First-principles data

La7RuBr12 (R-3); hybrid DFT (HSE06); calculated band gap: 0.45 eV
K2C2O4·H2O (C2/c); hybrid DFT (HSE06); calculated band gap: 5.33 eV
CsRb2SrCl5 (Immm); hybrid DFT (HSE06); calculated band gap: 5.85 eV
BaZnCoF6 (C2/c); hybrid DFT (HSE06); calculated band gap: 5.03 eV
Cd5Se4S (P3m1); hybrid DFT (HSE06); calculated band gap: 1.57 eV
ZnFe(PO4)2 (P21/m); hybrid DFT (HSE06); calculated band gap: 0.00 eV
SrAcNpN4 (I4mm); hybrid DFT (HSE06); calculated band gap: 1.59 eV
Na3Sm2TbTe6 (C2/m); hybrid DFT (HSE06) (remark: 4f levels left out); calculated band gap: 1.72 eV